DFT results

When the Ge–Ti antisite pair in Ge1 Ru4 Ti3 (Pmmm) (charge: 0) is calculated with r2SCAN meta-GGA, the ΔE for site exchange of a nearby atom pair is -0.63 eV.
When W and Zn on each other's sites in ZnWO4 (C2/c) (charge: 0) is calculated with r²SCAN+rVV10, the ΔE for site exchange of a nearby atom pair is 2.56 eV.
We ran r2SCAN meta-GGA on the Cu–La antisite pair in Cu1 La1 O1 Se1 (P4/nmm) (charge: 0) and found that its ΔE for site exchange of a nearby atom pair is 6.31 eV.
When In and Pd on each other's sites in LaPd2In (P63/mmc) (charge: 0) is calculated with r2SCAN meta-GGA, the ΔE for site exchange of a nearby atom pair is 1.25 eV.
We ran r2SCAN meta-GGA on the Ru–Sc antisite pair in C4 Ru1 Sc3 (Immm) (charge: 0) and found that its ΔE for site exchange of a nearby atom pair is 2.77 eV.
We ran r²SCAN+rVV10 on the As–In antisite pair in zinc-blende InAs (F-43m) (charge: 0) and found that its ΔE for site exchange of a nearby atom pair is 2.60 eV.
We ran r2SCAN meta-GGA on the In–Pt antisite pair in In1 Pt2 Sr2 (C2/c) (charge: 0) and found that its ΔE for site exchange of a nearby atom pair is 1.37 eV.
We ran r2SCAN meta-GGA on the P–Se antisite pair in Al5 P3 Se3 (Pmm2) (charge: 0) and found that its ΔE for site exchange of a nearby atom pair is 1.09 eV.